Simulation summary

Compound; Space group; Case; Theory; Remark; Electron affinity χ [eV]; expt.
hexagonal LaCl3(0001) surface; -; 6.6 Å thick layer; PBE; -; 3.6; -
ZrTiO4; C2/m; (100) surface, 5.1 Å film; PBE; -; 3.6; -
GaAl2As3(100) surface; Imm2, #44; 10.2 Å thick layer; r²SCAN; -; 4.3; -
PbGeSSe(100) surface; Pmn21, #31; 8.0 Å thick layer; PBE; -; 3.6; -
half-Heusler LiCdAs(110) surface; -; 8.9 Å thick layer; PBE; -; 3.7; -
c-Si(001) surface; -; d_slab = 6.8 Å, hydrogen termination; r²SCAN; -; 3.5; -
BiSbS3; R3m; sheet, 1 layer; LDA; doubtful; 5.4; -
GaAlNAs(11-20) surface; R3m, #160; 7.1 Å thick layer; PBEsol; -; 4.1; -
Ga4AlP2As3(11-20) surface; R3m, #160; 5.9 Å thick layer; PBE; -; 4.8; -
theta-Al2O3(110) surface; -; 5.7 Å thick layer; PBEsol; -; 3.4; Al2O3 (amorphous): electron affinity 3 eV
tetragonal HfO2(100) surface; -; 3.6 Å thick layer; LDA; -; 2.7; HfO2 (phase not stated): electron affinity 2.5 eV
ZnSiPAs; -; (11-20) film, about 8 Å thick (on the ordered crystal's own axes), with Bi for the outermost As; optB86b-vdW; -; 4.2; -
Si5GeP6; -; atomically thin sheet; PBEsol; -; 3.9; -
GeSiO4; P-421m; (100) surface, 8.6 Å film; HSE06@PBE; -; 4.9; -
PbSe; -; (110)-oriented slab, thickness ≈ 13 Å, Sn substituted for the outermost Pb; r²SCAN+rVV10; -; 4.2; -
Al2GeSiO7; Cm; (010) surface, 7.8 Å film; WC; -; 4.4; -